Relaxed structures from a DFT study of these cases:
- an O vacancy with added 2 H near the interface of amorphous La2O3 on amorphous SiO2
- an O vacancy near the interface of amorphous La2O3 on amorphous SiO2

They can include metastable forms and reference structures, such as a clean host or a free molecule. Learned potentials proposed many of the starting structures, and made any amorphous part.

A periodic cell (H2La36O123Si35, charge -1, net moment 1 μB), relaxed in r2SCAN:
196
Lattice="11 0 0 0 11 0 0 0 26.0342" pbc="T T T"
O 4.58 5.726 0.007
Si 1.358 3.877 0.056
La 4.876 10.417 0.09
O 5.721 8.064 0.264
O 0.933 8.172 0.367
La 1.316 0.856 0.474
O 7.393 10.81 0.578
O 9.961 0.409 0.806
La 8.703 2.969 0.774
O 2.716 3.313 0.819
O 0.107 3.284 0.891
La 10.314 6.4 0.935
O 2.987 10.45 1.083
La 2.804 6.973 1.402
O 6.116 3.198 1.503
O 8.752 4.929 2.189
La 7.219 8.903 2.427
O 5.357 10.489 2.423
O 0.89 6.051 2.614
O 9.49 8.209 2.557
O 8.596 1.985 2.82
La 6.424 5.239 2.792
O 1.263 0.91 2.907
O 4.064 5.641 2.915
La 2.638 3.735 3.335
La 10.028 10.997 3.293
La 6.355 1.447 3.413
O 2.749 8.254 3.369
La 3.083 10.583 3.511
O 4.103 2.194 4.039
O 6.385 7.416 3.987
La 0.115 7.493 4.25
La 9.562 3.807 4.271
O 7.869 10.209 4.308
O 6.944 3.938 4.525
O 0.942 3.521 4.908
La 3.985 7.089 4.948
O 0.308 9.788 4.896
O 10.01 1.544 5.061
O 3.524 4.843 5.577
O 10.003 5.701 5.601
O 6.259 1.309 5.753
La 1.131 1.373 5.928
O 2.933 10.693 5.924
La 7.439 8.541 6.016
La 5.265 3.384 6.131
O 1.785 7.277 6.06
La 8.396 0.988 6.558
La 1.402 5.028 6.739
O 5.22 8.163 6.79
La 1.076 9.26 7.091
O 9.334 8.097 7.364
O 8.709 3.158 7.499
O 7.335 10.187 7.648
La 4.742 10.499 7.628
O 10.546 0.249 7.739
O 1.444 2.748 7.784
La 8.799 5.698 7.763
O 6.238 5.004 7.964
O 4.935 2.036 8.244
O 2.627 9.943 8.534
O 10.859 5.207 8.557
O 2.835 5.375 8.837
La 4.808 6.762 8.908
La 10.454 2.75 9.207
La 6.944 3.032 9.205
La 9.248 9.73 9.15
La 3.123 2.956 9.409
O 4.971 9.14 9.73
O 8.633 1.391 9.959
O 8.582 4.522 10.053
La 0.972 5.988 10.394
O 0.223 8.657 10.387
O 1.071 3.653 10.724
H 2.966 7.195 10.812
La 2.63 9.81 10.765
O 2.66 1.214 10.97
O 5.812 6.525 11.075
O 8.502 9.905 11.399
O 6.494 2.843 11.54
O 4.003 3.913 11.589
La 6.293 8.851 11.57
La 7.896 5.384 12.007
La 8.254 1.13 12.194
H 4.02 8.617 12.251
O 5.859 0.072 12.44
Si 5.289 3.409 12.451
La 1.967 2.615 12.6
O 10.66 6.317 12.605
La 10.193 8.776 12.58
O 10.878 1.559 12.77
La 4.15 6.303 12.792
O 1.454 9.63 12.964
O 8.742 3.456 13.214
O 1.909 5.118 13.209
O 5.835 4.675 13.284
O 8.175 7.582 13.348
O 4.654 2.241 13.443
Si 5.02 0.657 13.662
Si 0.538 5.707 13.823
O 5.69 7.695 13.925
O 3.556 0.004 13.952
O 9.608 10.704 14.004
Si 10.645 0.895 14.238
Si 2.142 10.248 14.262
Si 7.141 7.775 14.584
Si 9.412 3.564 14.661
O 10.689 4.597 14.663
O 1.128 0.421 14.849
O 6.028 0.584 14.946
O 0.935 6.927 14.9
O 9.992 2.113 15.166
O 2.475 9.037 15.312
O 7.338 9.24 15.291
O 3.495 6.47 15.442
O 8.263 4.131 15.696
Si 2.204 7.502 15.723
O 7.466 6.676 15.76
Si 6.684 10.53 15.977
O 5.643 4.872 16.22
Si 7.256 5.204 16.372
Si 4.223 5.522 16.6
O 7.822 0.297 16.839
O 5.454 10.092 16.944
O 3.109 4.393 16.966
O 2.068 7.51 17.346
O 0.991 2.912 17.723
O 4.435 6.503 17.875
O 7.615 5.179 17.976
Si 8.314 1.147 18.101
O 9.924 1.346 18.117
O 7.59 2.593 18.186
Si 2.401 3.564 18.161
Si 3.281 7.507 18.434
Si 5.204 9.877 18.509
O 3.438 2.396 18.571
Si 10.778 2.569 18.749
O 3.905 8.955 18.702
O 9.781 3.844 18.914
Si 8.155 3.951 18.878
O 6.56 9.201 19.126
O 4.891 0.287 19.252
O 1.983 4.503 19.425
O 7.928 0.411 19.481
Si 3.794 1.352 19.752
O 2.747 6.951 19.828
Si 7.632 9.958 20.079
O 2.463 0.567 20.236
O 0.387 2.177 20.21
O 9.061 9.215 20.288
O 7.631 4.053 20.406
Si 2.493 5.539 20.552
O 4.401 2.236 20.969
Si 1.133 1.013 21.066
O 3.869 4.896 21.104
O 0.33 8.194 21.25
O 0.091 10.793 21.167
Si 10.28 9.416 21.361
O 6.837 10.163 21.461
O 1.473 5.905 21.768
Si 4.401 3.581 21.864
Si 7.461 3.795 21.985
Si 1.331 7.456 22.292
O 2.861 8.057 22.272
O 5.887 3.879 22.379
O 1.66 1.541 22.503
O 7.99 2.322 22.455
O 8.189 4.963 22.809
O 9.567 9.437 22.801
Si 6.293 10.083 22.944
O 4.744 9.66 23.123
O 3.492 3.352 23.184
Si 3.868 8.334 23.488
O 6.349 0.544 23.634
Si 2.462 2.191 23.761
O 4.906 7.154 23.832
O 0.822 7.734 23.795
O 7.173 9.014 23.771
Si 7.557 1.634 23.875
O 9.001 7.116 23.976
Si 8.759 8.692 23.962
Si 8.339 5.653 24.265
O 8.791 0.813 24.55
O 1.35 2.973 24.665
O 0.965 10.31 24.746
O 3.379 1.327 24.768
O 7.021 2.728 24.894
O 3.041 8.631 24.863
O 6.895 5.937 24.983
Si 1.332 8.798 24.985
O 9.249 4.883 25.301
Si 5.544 6.789 25.311
O 9.174 9.277 25.407
La 4.87 3.442 25.711
O 1.384 5.454 25.918
Si 8.826 10.813 25.883

A periodic cell (H2La36O123Si35, charge -1, net moment 1 μB), relaxed in r2SCAN:
196
Lattice="11 0 0 0 11 0 0 0 26.0342" pbc="T T T"
Si 1.314 3.888 0.071
La 4.868 10.424 0.069
O 5.7 8.072 0.25
O 0.904 8.19 0.335
La 1.285 0.852 0.463
O 7.362 10.826 0.556
O 9.929 0.419 0.806
La 8.666 2.983 0.776
O 2.681 3.36 0.843
O 0.068 3.262 0.893
La 10.269 6.454 0.929
O 2.978 10.454 1.064
La 2.758 6.965 1.375
O 6.052 3.24 1.543
O 8.722 4.977 2.162
O 5.342 10.517 2.416
La 7.214 8.967 2.456
O 0.814 6.04 2.604
O 9.505 8.331 2.586
O 8.563 2.009 2.824
La 6.415 5.293 2.823
O 1.201 0.853 2.877
O 4.064 5.716 2.898
La 10.006 0.01 3.286
O 2.611 8.262 3.319
La 6.303 1.498 3.435
La 2.7 3.783 3.356
La 3.085 10.597 3.466
O 3.955 2.061 4.031
O 6.376 7.467 3.992
La 9.652 3.907 4.183
La 0.2 7.578 4.247
O 7.854 10.282 4.326
O 6.946 3.962 4.532
O 0.994 3.566 4.902
La 3.979 7.243 4.944
O 10.052 1.648 5.019
O 0.316 9.865 5.048
O 3.618 4.932 5.556
O 9.961 5.787 5.56
O 6.178 1.363 5.758
O 3.249 10.092 5.85
La 1.097 1.386 5.876
O 1.798 7.297 6.043
La 7.449 8.488 6.061
La 5.344 3.523 6.235
La 8.359 1.042 6.44
La 1.523 5.029 6.776
O 5.334 8.055 6.839
La 1.467 9.357 7.13
O 8.684 3.111 7.558
O 7.376 10.272 7.573
La 4.896 10.577 7.589
O 10.521 0.413 7.725
O 1.445 2.723 7.678
La 8.835 5.618 7.758
O 8.945 7.943 7.773
O 6.323 5.008 7.928
O 5.093 2.065 8.271
O 2.709 10.906 8.499
O 10.95 5.122 8.569
O 2.988 5.068 8.814
La 4.759 6.706 8.879
H 2.407 7.829 8.924
La 10.494 2.659 9.124
La 9.303 9.896 9.13
La 6.975 3.067 9.297
La 3.089 2.497 9.366
O 4.914 9.181 9.653
O 8.681 1.381 10.034
O 8.553 4.67 10.086
La 1.255 5.749 10.349
O 0.182 9.035 10.389
La 2.577 9.796 10.623
O 1.155 3.453 10.681
O 5.968 6.564 11.021
O 2.768 1.078 11.204
O 8.447 9.797 11.343
La 6.213 8.874 11.538
O 6.547 2.758 11.604
O 4.052 3.828 11.553
La 7.95 5.361 12.102
H 3.932 8.457 12.071
La 8.271 1.076 12.236
O 5.86 0.052 12.457
Si 5.313 3.352 12.452
O 10.679 6.324 12.525
La 10.265 8.81 12.541
La 2.015 2.572 12.655
O 10.902 1.539 12.791
La 4.2 6.238 12.772
O 1.539 9.627 12.934
O 1.92 5.109 13.106
O 8.749 3.383 13.231
O 5.869 4.64 13.26
O 8.214 7.588 13.323
O 4.673 2.228 13.491
Si 5.053 0.647 13.697
Si 0.553 5.698 13.737
O 5.712 7.725 13.87
O 9.645 10.676 14.01
O 3.633 10.959 14.068
Si 10.685 0.868 14.251
Si 2.195 10.218 14.257
Si 7.164 7.786 14.544
O 10.722 4.568 14.575
Si 9.454 3.526 14.658
O 1.168 0.384 14.848
O 0.959 6.886 14.842
O 6.132 0.606 14.929
O 10.042 2.089 15.191
O 2.486 8.987 15.3
O 7.363 9.228 15.293
O 3.515 6.421 15.402
O 8.32 4.136 15.688
O 7.463 6.657 15.704
Si 2.218 7.45 15.685
Si 6.74 10.537 15.972
O 5.672 4.839 16.194
Si 7.282 5.195 16.346
Si 4.247 5.484 16.57
O 7.887 0.279 16.842
O 3.136 4.351 16.936
O 5.487 10.142 16.926
O 2.076 7.438 17.309
O 0.997 2.904 17.716
O 4.454 6.473 17.84
O 7.632 5.186 17.952
Si 8.333 1.15 18.107
Si 2.409 3.561 18.146
O 9.942 1.341 18.16
O 7.614 2.6 18.163
Si 3.299 7.482 18.388
Si 5.202 9.883 18.478
O 3.434 2.397 18.594
O 3.908 8.943 18.609
Si 10.793 2.581 18.759
O 9.795 3.857 18.905
Si 8.169 3.961 18.862
O 6.55 9.204 19.109
O 4.864 0.269 19.253
O 1.979 4.54 19.374
O 7.897 0.428 19.481
Si 3.78 1.34 19.766
O 2.791 6.962 19.806
Si 7.614 9.968 20.067
O 2.446 0.56 20.249
O 0.408 2.213 20.224
O 9.048 9.236 20.273
O 7.64 4.06 20.39
Si 2.493 5.553 20.52
O 4.392 2.214 20.988
Si 1.124 1.029 21.08
O 3.845 4.875 21.085
O 0.325 8.228 21.22
O 0.059 10.828 21.176
Si 10.263 9.439 21.35
O 6.815 10.163 21.448
O 1.463 5.932 21.723
Si 4.389 3.575 21.861
Si 7.453 3.815 21.971
O 2.851 8.08 22.245
Si 1.323 7.479 22.258
O 5.877 3.896 22.352
O 1.654 1.552 22.516
O 7.979 2.347 22.459
O 8.171 4.986 22.8
O 9.547 9.434 22.788
Si 6.274 10.101 22.931
O 4.723 9.688 23.114
O 3.487 3.362 23.19
Si 3.853 8.354 23.466
O 6.333 0.565 23.614
Si 2.452 2.208 23.772
O 4.9 7.181 23.804
O 0.808 7.746 23.761
O 7.152 9.036 23.765
Si 7.534 1.655 23.873
O 8.971 7.128 23.99
Si 8.736 8.705 23.956
Si 8.31 5.662 24.265
O 8.771 0.836 24.547
O 1.339 2.988 24.676
O 0.947 10.323 24.717
O 3.367 1.348 24.785
O 3.02 8.64 24.839
O 6.984 2.736 24.902
O 6.859 5.935 24.974
Si 1.312 8.81 24.954
O 9.219 4.893 25.302
Si 5.514 6.805 25.291
O 9.155 9.295 25.397
La 4.835 3.466 25.727
O 1.31 5.464 25.92
Si 8.8 10.829 25.874
O 4.521 5.75 25.992

A periodic cell (H2La36O123Si35, charge +1, net moment 1 μB), relaxed in r2SCAN:
196
Lattice="11 0 0 0 11 0 0 0 26.0342" pbc="T T T"
O 5.749 8.171 0.143
O 4.675 5.8 0.216
O 0.897 8.145 0.307
La 1.306 0.805 0.414
O 7.385 10.931 0.45
O 2.785 3.273 0.739
O 9.94 0.407 0.828
La 8.732 2.971 0.806
O 0.191 3.319 0.916
La 10.327 6.369 0.91
O 2.952 10.342 1.029
La 2.799 7.177 1.389
O 6.103 3.194 1.466
La 7.287 8.991 2.086
O 8.756 4.889 2.241
O 5.347 10.644 2.27
O 0.974 6.115 2.519
O 9.447 8.116 2.546
La 6.32 5.267 2.683
O 1.313 0.861 2.897
O 8.653 2.031 2.929
La 2.339 4.025 3.106
O 3.943 5.7 3.127
La 10.089 0.062 3.338
La 6.489 1.433 3.399
O 2.626 8.401 3.388
La 3.195 10.622 3.383
O 6.394 7.469 3.653
O 7.84 10.359 3.937
La 0.153 7.449 4.295
La 9.364 3.953 4.422
O 6.845 3.973 4.458
O 3.539 2.666 4.598
O 0.862 4.231 4.94
O 10.317 1.73 5.021
La 4.138 7.367 4.979
O 10.31 9.461 5.282
La 7.885 8.28 5.379
O 9.284 6.244 5.531
O 6.415 1.339 5.701
La 1.516 1.872 5.69
O 2.61 10.749 5.763
O 1.746 7.49 6.099
La 5.31 3.449 6.172
O 5.644 8.626 6.279
La 8.665 0.812 6.395
O 4.093 5.59 6.483
La 1.753 5.304 6.982
La 1.264 9.585 7.133
O 8.873 3.022 7.394
O 1.693 2.945 7.736
La 5.175 10.467 7.702
O 8.235 8.116 7.828
O 10.645 0.308 7.896
La 8.74 5.588 7.973
O 6.441 4.778 8.13
O 4.973 2.025 8.226
O 7.442 0.213 8.291
H 7.389 8.338 8.286
O 10.994 5.405 8.551
O 3.02 9.802 8.651
La 5.017 6.533 8.797
La 7.154 2.539 9.148
La 10.642 2.724 9.127
O 2.935 5.46 9.194
O 5.843 8.743 9.326
La 9.277 10.052 9.418
La 3.267 2.947 9.472
O 8.71 4.281 10.04
O 9.168 1.329 10.306
La 1.046 5.97 10.542
O 0.252 9.04 10.566
O 1.096 3.693 10.773
O 2.497 1.269 10.914
La 2.444 9.971 10.883
O 5.918 6.393 11.125
H 3.133 7.497 11.279
O 6.541 2.399 11.501
La 6.383 8.709 11.541
O 4.134 3.754 11.632
O 8.414 9.92 11.598
La 8.063 5.268 11.968
O 4.821 10.446 12.254
La 8.529 1.161 12.437
Si 5.413 3.102 12.417
La 1.968 2.638 12.656
O 10.659 6.239 12.722
La 10.184 8.726 12.727
La 4.343 5.986 12.845
O 0.101 1.387 13.107
O 6.039 4.347 13.232
O 1.975 5.112 13.173
O 1.49 9.576 13.177
O 4.663 1.96 13.339
O 8.936 3.42 13.265
O 8.122 7.507 13.31
Si 4.767 0.338 13.581
Si 0.609 5.627 13.883
O 5.643 7.665 13.881
O 9.581 10.63 14.146
O 3.38 0.088 14.389
O 6.141 0.171 14.484
Si 10.681 0.733 14.54
Si 7.105 7.677 14.567
Si 2.082 10.12 14.562
O 10.883 4.426 14.72
Si 9.533 3.491 14.753
O 0.984 6.814 14.967
O 0.97 0.074 15.312
O 9.97 2.016 15.316
O 3.566 6.293 15.444
O 2.585 8.849 15.448
O 7.389 9.058 15.389
O 8.361 4.078 15.724
O 7.398 6.525 15.676
Si 2.279 7.312 15.791
Si 6.711 10.44 15.836
O 5.677 4.674 16.192
Si 7.27 5.087 16.368
O 7.771 0.373 16.642
Si 4.274 5.34 16.619
O 5.447 10.177 16.82
O 3.136 4.234 16.948
O 2.123 7.236 17.401
O 0.977 2.838 17.705
O 4.521 6.322 17.884
Si 8.273 1.11 17.989
O 7.621 5.133 17.964
O 9.886 1.284 18.065
O 7.564 2.557 18.163
Si 2.382 3.485 18.169
Si 3.382 7.354 18.43
Si 5.207 9.829 18.375
O 3.95 8.843 18.511
O 3.405 2.336 18.65
Si 10.756 2.486 18.719
O 9.77 3.766 18.909
Si 8.15 3.901 18.87
O 6.555 9.122 18.983
O 4.856 0.184 19.195
O 7.874 0.308 19.327
O 1.958 4.506 19.366
Si 3.789 1.239 19.767
O 2.92 6.884 19.879
Si 7.602 9.873 19.973
O 0.388 2.089 20.168
O 2.461 0.453 20.255
O 9.034 9.158 20.251
O 7.619 4.04 20.394
Si 2.527 5.466 20.531
Si 1.119 0.932 21.042
O 4.443 2.073 21.006
O 3.857 4.725 21.065
O 0.328 8.13 21.185
O 0.063 10.728 21.155
Si 10.263 9.343 21.313
O 6.782 10.077 21.351
O 1.513 5.866 21.743
Si 4.422 3.45 21.85
Si 7.466 3.785 21.97
Si 1.341 7.421 22.234
O 2.858 8.057 22.245
O 8.033 2.326 22.431
O 5.891 3.811 22.385
O 1.638 1.488 22.477
O 8.166 4.967 22.811
O 9.588 9.335 22.776
Si 6.323 10.011 22.864
O 4.777 9.605 23.142
O 3.522 3.255 23.192
Si 3.853 8.299 23.472
O 6.446 0.469 23.564
Si 2.45 2.12 23.727
O 0.813 7.704 23.736
O 7.188 8.909 23.667
Si 7.607 1.609 23.832
O 4.816 7.064 23.869
Si 8.765 8.643 23.95
O 9.023 7.072 24.109
Si 8.318 5.613 24.283
O 8.894 0.847 24.489
O 1.347 2.917 24.639
O 3.34 1.226 24.742
O 0.897 10.284 24.72
O 3.006 8.639 24.829
O 7.032 2.662 24.882
Si 1.298 8.772 24.917
O 6.854 5.893 24.979
O 9.204 4.816 25.326
Si 5.543 6.811 25.325
O 9.119 9.298 25.391
La 4.93 3.514 25.623
Si 8.848 10.863 25.814
O 1.474 5.438 25.883
Si 1.417 3.861 26.026
La 4.836 10.521 25.973

A periodic cell (H2La36O123Si35, charge +2), relaxed in r2SCAN:
196
Lattice="11 0 0 0 11 0 0 0 26.0342" pbc="T T T"
La 4.786 10.548 0.056
O 5.766 8.217 0.241
O 4.696 5.842 0.287
La 1.263 0.936 0.393
O 0.863 8.193 0.387
O 7.346 10.986 0.596
O 9.905 0.521 0.828
La 8.644 3.063 0.766
O 2.691 3.434 0.752
O 0.088 3.417 0.891
La 10.246 6.444 0.909
O 2.9 10.526 1.118
La 2.726 7.029 1.405
O 5.956 3.209 1.518
O 8.612 5.011 2.24
La 7.246 9.038 2.248
O 5.287 10.626 2.431
O 0.82 6.09 2.593
O 9.486 8.318 2.62
La 6.15 5.293 2.716
O 1.27 1.214 2.888
O 8.557 2.155 2.883
La 2.222 3.85 3.166
O 3.829 5.615 3.175
La 10.066 0.219 3.272
O 2.533 8.338 3.321
La 6.412 1.474 3.413
La 2.984 10.625 3.474
O 6.266 7.555 3.79
La 0.237 7.71 4.169
O 7.947 10.373 4.181
La 9.252 4.045 4.345
O 6.74 3.953 4.483
O 3.367 2.474 4.713
O 0.582 10.1 4.869
O 10.028 1.807 5.029
O 0.71 4.045 4.994
La 4.002 7.392 5.046
La 7.615 8.305 5.634
O 6.269 1.292 5.737
La 1.196 1.816 5.728
O 9.18 6.512 5.761
O 3.477 9.93 5.837
O 1.633 7.485 6.121
La 5.152 3.426 6.188
O 3.927 5.477 6.42
La 8.469 0.945 6.466
O 5.612 8.039 6.75
La 1.641 5.283 7.008
La 1.496 9.65 7.018
O 8.76 3.139 7.522
O 7.767 9.971 7.481
La 5.067 10.41 7.536
O 10.707 0.351 7.71
O 1.615 2.896 7.714
La 8.669 5.613 7.993
O 6.373 4.779 8.081
O 5.122 1.904 8.261
H 7.521 8.416 8.507
O 10.885 5.241 8.639
O 2.899 10.808 8.572
La 4.958 6.582 8.707
La 10.564 2.76 9.102
O 2.773 5.895 9.054
O 7.925 7.755 9.108
La 7.017 2.847 9.281
La 9.505 9.966 9.298
La 3.115 2.194 9.399
O 4.912 8.935 9.598
O 8.888 1.253 9.992
O 8.583 4.441 10.197
O 0.325 8.817 10.416
La 1.133 5.827 10.571
O 1.177 3.451 10.701
La 2.76 9.741 10.787
O 2.569 0.952 11.214
O 5.918 6.405 11.157
O 4.112 3.578 11.431
La 6.422 8.669 11.396
O 8.568 9.821 11.432
O 6.524 2.276 11.55
H 2.956 7.332 11.491
La 7.984 5.262 12.174
La 8.493 1.059 12.295
O 4.981 10.399 12.277
Si 5.331 3.012 12.351
La 1.966 2.535 12.685
O 10.608 6.211 12.682
La 10.316 8.72 12.669
La 4.327 5.969 12.868
O 10.95 1.391 12.964
O 1.585 9.569 13.049
O 1.914 5.04 13.12
O 5.932 4.279 13.165
O 8.166 7.593 13.239
O 4.604 1.912 13.336
O 8.817 3.304 13.253
Si 4.832 0.3 13.592
Si 0.554 5.569 13.841
O 5.685 7.653 13.803
O 9.584 10.561 14.062
Si 10.645 0.715 14.424
O 3.485 10.956 14.414
O 6.209 0.222 14.502
Si 7.139 7.712 14.508
Si 2.116 10.098 14.467
O 10.799 4.364 14.638
Si 9.466 3.407 14.723
O 0.934 6.738 14.941
O 1.011 0.136 15.114
O 9.958 1.952 15.275
O 3.528 6.306 15.419
O 2.451 8.821 15.411
O 7.373 9.054 15.396
O 7.464 6.479 15.529
O 8.314 4.021 15.698
Si 2.209 7.284 15.775
Si 6.741 10.461 15.856
O 5.658 4.739 16.151
Si 7.265 5.093 16.322
Si 4.251 5.378 16.611
O 7.817 0.365 16.669
O 5.471 10.222 16.834
O 3.126 4.266 16.951
O 2.083 7.229 17.387
O 0.952 2.898 17.714
O 7.61 5.161 17.916
O 4.496 6.371 17.864
Si 8.27 1.135 18.018
O 9.88 1.325 18.105
O 7.552 2.584 18.164
Si 2.354 3.548 18.184
Si 3.347 7.399 18.41
O 3.905 8.894 18.449
Si 5.174 9.876 18.381
O 3.366 2.4 18.685
Si 10.74 2.545 18.738
O 9.746 3.82 18.909
Si 8.127 3.941 18.858
O 6.499 9.167 19.039
O 4.805 0.23 19.194
O 7.841 0.348 19.356
O 1.923 4.596 19.355
Si 3.754 1.29 19.786
O 2.904 6.962 19.878
Si 7.546 9.927 20.025
O 0.379 2.169 20.191
O 2.428 0.506 20.286
O 8.974 9.211 20.329
O 7.592 4.095 20.382
Si 2.491 5.548 20.531
O 4.415 2.125 21.024
Si 1.086 0.997 21.063
O 3.812 4.785 21.058
O 0.011 10.81 21.174
O 0.289 8.216 21.259
Si 10.219 9.425 21.368
O 6.713 10.159 21.394
Si 4.389 3.516 21.843
O 1.485 5.947 21.752
Si 7.431 3.861 21.963
Si 1.308 7.488 22.289
O 2.83 8.112 22.316
O 5.856 3.891 22.373
O 1.604 1.547 22.506
O 7.987 2.405 22.462
O 8.128 5.052 22.802
O 9.56 9.451 22.841
Si 6.26 10.096 22.91
O 3.493 3.333 23.195
O 4.724 9.677 23.223
O 6.365 0.561 23.602
Si 3.814 8.364 23.55
Si 2.415 2.21 23.735
O 7.144 9.009 23.715
O 0.792 7.756 23.803
Si 7.53 1.692 23.852
O 4.783 7.138 23.96
Si 8.721 8.739 23.99
O 8.986 7.165 24.116
Si 8.289 5.699 24.27
O 8.785 0.917 24.555
O 1.303 3.023 24.633
O 3.295 1.343 24.789
O 0.866 10.332 24.791
O 6.96 2.754 24.903
O 2.977 8.699 24.921
O 6.842 5.967 24.999
Si 1.265 8.82 24.995
O 9.183 4.897 25.308
Si 5.546 6.877 25.393
O 9.059 9.372 25.45
La 4.843 3.554 25.625
O 1.35 5.547 25.871
Si 8.777 10.932 25.879
Si 1.319 3.966 26.017

A periodic cell (H2La36O123Si35, net moment 2 μB), relaxed in r2SCAN:
196
Lattice="11 0 0 0 11 0 0 0 26.0342" pbc="T T T"
La 4.814 10.568 0.139
O 4.698 5.777 0.264
La 1.342 0.984 0.427
O 5.813 8.127 0.352
O 0.89 8.232 0.391
O 7.416 10.964 0.626
O 2.674 3.481 0.73
O 9.965 0.562 0.801
La 8.665 3.132 0.791
O 0.1 3.502 0.894
La 10.275 6.482 0.93
O 2.898 10.476 1.163
La 2.785 7.072 1.376
O 6.212 3.388 1.501
O 8.681 5.061 2.267
La 7.282 9.074 2.344
O 5.35 10.546 2.512
O 0.895 6.139 2.577
O 9.568 8.319 2.572
La 6.202 5.412 2.681
O 1.284 1.299 2.876
O 8.525 2.11 2.879
La 2.219 3.907 3.137
O 3.864 5.662 3.157
La 10.088 0.279 3.254
La 6.321 1.633 3.264
O 2.575 8.375 3.309
La 3.038 10.676 3.501
O 6.346 7.589 3.878
La 0.344 7.812 4.105
O 8.111 10.247 4.347
O 6.661 3.995 4.418
La 9.219 4.108 4.416
O 3.39 2.501 4.671
O 0.742 10.233 4.814
O 10.046 1.824 5.024
O 0.731 4.084 4.986
La 4.038 7.426 5.055
O 6.28 1.363 5.607
La 1.216 1.842 5.674
O 8.976 6.166 5.721
La 7.693 8.239 5.744
O 3.531 9.881 5.837
O 1.709 7.48 6.039
La 5.147 3.434 6.147
La 8.406 0.885 6.356
O 3.936 5.496 6.459
O 5.634 8.008 6.807
La 1.637 5.314 6.986
La 1.432 9.656 6.979
O 8.732 3.1 7.514
O 7.612 10.065 7.606
La 5.05 10.354 7.561
O 10.717 0.431 7.737
O 1.685 2.906 7.674
La 8.662 5.602 8.021
O 6.355 4.737 8.099
O 5.119 1.851 8.233
O 10.878 5.161 8.622
H 7.393 8.424 8.563
O 2.848 10.779 8.583
La 4.948 6.545 8.678
La 10.578 2.67 8.992
O 2.729 5.941 9.067
O 7.763 7.726 9.142
La 7.023 2.796 9.236
La 9.481 9.933 9.218
La 3.114 2.133 9.363
O 4.839 8.898 9.631
O 8.911 1.252 10.007
O 8.538 4.439 10.212
La 1.088 5.757 10.549
O 0.295 8.818 10.47
O 1.175 3.39 10.673
La 2.706 9.689 10.766
O 2.591 0.906 11.218
O 5.88 6.371 11.189
O 4.095 3.562 11.436
La 6.402 8.645 11.365
O 8.537 9.797 11.405
O 6.508 2.257 11.534
H 2.858 7.303 11.559
La 8.498 1.04 12.245
La 7.946 5.234 12.165
Si 5.318 2.987 12.342
O 4.983 10.361 12.302
La 1.959 2.496 12.645
La 10.292 8.708 12.63
O 10.586 6.189 12.687
La 4.297 5.935 12.845
O 10.937 1.379 12.976
O 1.88 4.99 13.144
O 1.553 9.567 13.061
O 5.91 4.243 13.179
O 8.134 7.578 13.237
O 4.592 1.885 13.33
O 8.794 3.282 13.261
Si 4.813 0.277 13.597
Si 0.524 5.547 13.846
O 5.651 7.604 13.838
O 9.562 10.548 14.066
Si 10.62 0.7 14.426
O 3.463 10.945 14.426
O 6.174 0.213 14.534
Si 7.115 7.688 14.505
Si 2.088 10.094 14.471
Si 9.438 3.388 14.726
O 10.748 4.374 14.673
O 0.916 6.719 14.947
O 0.985 0.126 15.132
O 9.942 1.94 15.288
O 3.506 6.302 15.421
O 2.423 8.817 15.422
O 7.345 9.03 15.403
O 7.471 6.464 15.539
O 8.278 3.984 15.712
Si 2.187 7.277 15.771
Si 6.723 10.44 15.862
O 5.639 4.739 16.152
Si 7.249 5.078 16.319
Si 4.238 5.388 16.608
O 7.806 0.343 16.673
O 5.468 10.203 16.863
O 3.119 4.278 16.972
O 2.07 7.228 17.389
O 0.948 2.908 17.701
O 7.582 5.147 17.918
O 4.491 6.388 17.857
Si 8.262 1.121 18.014
O 9.871 1.322 18.087
O 7.538 2.565 18.172
Si 2.347 3.549 18.194
Si 3.333 7.401 18.41
Si 5.168 9.869 18.409
O 3.89 8.896 18.472
O 3.355 2.388 18.674
Si 10.728 2.547 18.712
O 9.733 3.822 18.873
Si 8.112 3.93 18.855
O 6.487 9.159 19.075
O 4.797 0.228 19.213
O 7.849 0.33 19.353
O 1.918 4.581 19.38
Si 3.745 1.295 19.794
O 2.889 6.955 19.873
Si 7.556 9.918 20.043
O 0.36 2.176 20.162
O 2.415 0.517 20.289
O 8.989 9.194 20.312
O 7.604 4.087 20.381
Si 2.489 5.547 20.549
O 4.409 2.141 21.015
Si 1.066 1.017 21.054
O 3.823 4.798 21.06
O 0 10.821 21.144
O 0.318 8.235 21.261
Si 10.227 9.427 21.364
O 6.754 10.165 21.42
O 1.481 5.957 21.762
Si 4.392 3.525 21.855
Si 7.448 3.851 21.97
Si 1.327 7.504 22.309
O 2.864 8.085 22.331
O 8.014 2.394 22.443
O 5.87 3.881 22.355
O 1.557 1.606 22.479
O 8.146 5.044 22.793
O 9.552 9.477 22.82
Si 6.267 10.133 22.933
O 3.481 3.344 23.183
O 4.732 9.692 23.184
O 6.353 0.613 23.588
Si 3.843 8.38 23.569
Si 2.377 2.244 23.724
O 0.794 7.805 23.804
O 7.157 9.079 23.77
Si 7.565 1.696 23.854
O 4.83 7.181 23.999
O 8.983 7.188 24.03
Si 8.736 8.765 23.994
Si 8.315 5.717 24.258
O 8.796 0.867 24.523
O 1.278 3.08 24.61
O 3.229 1.336 24.743
O 0.886 10.376 24.79
O 7.044 2.788 24.887
O 2.984 8.722 24.914
O 6.884 5.981 24.994
Si 1.279 8.867 25.005
O 9.239 4.946 25.287
Si 5.571 6.835 25.434
O 9.13 9.371 25.445
La 4.86 3.38 25.711
O 1.366 5.608 25.834
Si 8.831 10.932 25.886
Si 1.317 4.03 25.993
